Calculated properties

Y2InSbO7 (Imma), at 300 K
functional: DFT-r2SCAN
lattice contribution to the thermal conductivity: 2.7 W/m·K
monoisotopic lattice thermal conductivity: 2.7 W/m·K
lattice thermal conductivity of a polycrystal with 100 nm grains: 2.0 W/m·K
phonon thermal diffusivity D_ph: 1.1 mm²/s
isochoric heat capacity per unit volume: 2.51 MJ/(m³ K)
anharmonic phonon linewidth as a percentage of phonon frequency (weighted by heat capacity): 5.9

orthorhombic CaCrB3O7 (#67), 600 K
functional: r2SCAN+U
phonon thermal conductivity along the a axis: 5.0 W/m·K
lattice thermal conductivity along the b axis: 6.0 W/m·K
lattice thermal conductivity along [001]: 5.3 W/m·K